DFT results

## Ga_Si near the Si3N4/GaN polar-face interfaces, 5.0 Å into the amorphous Si3N4 from interface 2, the N face, (000-1), of GaN against Si3N4, at a site bonded to 4 N
TASK results
remark: one site in one model; shallow levels aren't counted
stable charge with the Fermi level at the VBM of GaN: 1 e
stable charge with the Fermi level at the CBM of GaN: -1 e

## an O vacancy with added F near the interface of Al2O3 on GaN(0001), 1.1 Å into the amorphous Al2O3 from interface 1, the Ga face, (0001), of GaN against Al2O3
HISS results
remark: one site in one model; shallow levels aren't counted; includes a wider rearrangement of the stack; its depth differs with its charge
stable charge with the Fermi level at the VBM of GaN: 1 e
stable charge with the Fermi level at the CBM of GaN: -1 e